First-principles data

[DFT-PBEsol] In3Ga3P3Sb2As in Cm: mixing energy relative to InGaPAs and InGaPSb in the P1 structure = -6.526 meV per atom